At the r2SCAN level, an O atom (neighbours Ga at 1.82 Å (which has 4 O), Zn at 1.93 Å (4 O), Zn at 1.95 Å (4 O); 3.23 Å from the defect) at an O vacancy holding one H (charge -1; as H on metal; the missing O was bonded to 1 Ga and 2 Zn; nearest metals Zn at 1.4 Å, Ga at 1.6 Å, Zn at 2.3 Å, Zn at 3.2 Å and Zn at 3.3 Å) in amorphous Ga-Zn oxide (Ga:Zn = 1:2) (remark: such values missed their lab check; a learned potential made the glass; metals trap two of the electrons, and in HSE06 such forms are almost never as stable as charge +1) shows a nuclear quadrupole coupling constant C_Q of ¹⁷O of 5.65 MHz and an electric-field-gradient (EFG) asymmetry η of 0.80.